First-principles data

elemental tantalum in Im-3m, migration of the Mn interstitial
functional: RPBE on r²SCAN geometries
remark: the same calculation in r2SCAN missed its lab check; a lower path may be missing
highest saddle-point energy relative to the substitutional solute: 3.11 eV

zirconium in P6_3/mmc, migration of the Cu interstitial
functional: RPBE on r²SCAN geometries
remark: the same calculation in r2SCAN missed its lab check; a lower path may be missing
highest saddle-point energy relative to the substitutional solute: 1.45 eV

Ti in P63/mmc, Co migration by the interstitial mechanism
functional: optB86b-vdW on r²SCAN geometries
remark: the same calculation in r2SCAN missed its lab check; a lower path may be missing
highest saddle-point energy relative to the substitutional solute: 0.79 eV

wolfram in Pm-3n, migration of the Cu interstitial
functional: PBEsol on r²SCAN geometries
remark: the same calculation in r2SCAN missed its lab check
highest saddle-point energy relative to the substitutional solute: 5.30 eV

columbium in Im-3m, migration of the Cu interstitial
functional: DFT (r2SCAN)
remark: this method missed its lab check
highest saddle-point energy relative to the substitutional solute: 2.36 eV